Calculated properties

Formula; Symmetry; Case; Functional; Remark; Fault energy per unit area [mJ/m²]
indium(III) arsenide; F-43m; coherent (111) twin boundary, a rotation twin, with 2×10²⁰ free holes per cm³; HSE06 on r2SCAN geometries; "not checked against measurements; the cell has little or no gap"; 12.9
boron nitride; F-43m; (110) APB, after sliding sideways from the ideal structure, with 2×10²⁰ free electrons per cm³; r2SCAN; not checked against measurements; 6164
InP; F-43m; coherent twin boundary on (111), a rotation twin, under 3% compressive strain along the plane's normal, counting the work against that constant stress; r2SCAN; not checked against measurements; 13.5
silicon carbide; P63mc; (11-20) inversion domain boundary with the IDB* structure; HSE06 on r2SCAN geometries; not checked against measurements; 540